Computed values

amorphous HfO₂ with 6.7×10¹⁴ OH/cm², HfCl4 adsorbed on a full inhibitor layer of CF3C2H4SH (bound by CF3C2H4SH + OH* → C3H4SF3* + H2O; 3.3 per nm²), less one molecule per cell,, 1.19 nm² cell, gas at 10 Pa / transition-state theory on ωB97M-V//r2SCAN+rVV10 (remark: not checked against measurements; one patch of a glass that a learned potential made; with estimated vibrations) / lg θ_eq for molecular adsorption at 250 °C, with no reactions considered 0.0
dried amorphous SiO2, with strained, exposed Si and 1.4 free OH per nm², reaction Ru(EtCp)2 → RuC14H17* + H* (Ru(EtCp)2 = bis(ethylcyclopentadienyl)ruthenium) at a full inhibitor layer of aniline (bound by aniline → C6H6N* + H*; 1.4 per nm²), less one molecule per cell,, 1.45 nm² cell / r2SCAN+rVV10 (remark: an unconfirmed saddle; one patch of a glass that a learned potential made; the slab has a lower form) / QTAIM charge of the reacting O atom at the transition state -1.58 e / QTAIM charge of the reacting Si atom at the transition state 3.24 e / QTAIM charge of the reacting C atom at the transition state -0.67 e / QTAIM charge of the reacting H atom at the transition state 0.15 e
bare W(110), reaction C2H6Si* → CH3* + CH3Si* at a full inhibitor layer of dichlorodimethylsilane (bound by SiMe2Cl2 → SiC2H6* + 2 Cl*; 2.0 per nm²), 1.48 nm² cell / optB88-vdW//r2SCAN+rVV10 (remark: r2SCAN+rVV10 missed its lab check on layers' densities and losses; other bonds change too) / activation energy E_a 0.36 eV
clean TiN (100) facet, reaction [C6H9]* + RuO4 → [C6H9]O2RuO2* at a full inhibitor layer of 1-hexyne (bound by BuCCH → C6H9* + ½ H2; 5.6 per nm²), less one molecule per cell,, 1.78 nm² cell, gas at 10 Pa / transition-state theory on rev-vdW-DF2//r2SCAN+rVV10 (remark: not checked against measurements; an unconfirmed saddle; its electronic state is in doubt; other bonds change too; with estimated vibrations) / log10 of the rate constant of the reverse reaction in s⁻¹ at 250 °C 9.8 / log10 of the reactive sticking probability at 250 °C 0.0